DFT results

zinc telluride (ZnTe), substitutional Ga on the Zn site, q = +1; r²SCAN; off-center displacement of Ga: 0.00 angstrom